Calculated properties

Q: What does DFT (PBE) give for Fe substituting for Co (FeCo) (12-fold site) in cubic Co21Mn2B6 [Fm-3m, cubic] (substitution level 1/21)?
A: The density of states within about 0.4 eV of the Fermi energy is 1.145 states/eV per atom, the DOS spin polarization near E_F is -21.83 %, the total magnetization of the cell is 25.98 μ_B and the maximum atom-resolved spin moment is 2.522 μ_B.

Task: estimate the SevenNet-l3i5 (machine-learned potential) result for LuYO3 [P2/m].
Answer: Debye temperature from elastic constants 321.3 K

Task: estimate the r2SCAN meta-GGA result for Ga2BP3 [Pm] (remark: doubtful: it includes the strain energy of another functional's geometry).
Answer: enthalpy of formation -0.3 eV/atom

Task: estimate the r2SCAN meta-GGA result for the monoclinic FeCo(001) surface [P2/c, monoclinic] (t_film = 3.4 Å).
Answer: net magnetic moment μ 2.4 μ_B/atom

Task: estimate the DFT-LDA result for a neutral Ni antisite on the Se site (NiSe) in tetragonal Ni2KSe2 [I4/mmm, tetragonal] (25-atom supercell) (remark: doubtful: the cell's symmetry or starting geometry may have kept it from a lower structure).
Answer: total magnetization of the cell 0.015 μ_B and maximum atom-resolved spin moment 0.001 μ_B

Task: estimate the EAM (force field) result for orthorhombic AgCuNi [Cmcm, orthorhombic].
Answer: compression modulus 117 GPa

Q: What does DFT (PBE) give for InAlO3 [R3m]?
A: The a-axis lattice constant is 3.276 Å, the c is 18.14 Å, the mass density is 5.609 g/cm³, the mean nearest-neighbor separation is 1.957 Å and the average distance between Al and its 5 nearest neighbours is 1.898 Å.

Task: estimate the DFT (PBEsol) result for the (11-20) surface of GaAlAs2 [P3m1] (8.0 Å film).
Answer: calculated bandgap 1.4 eV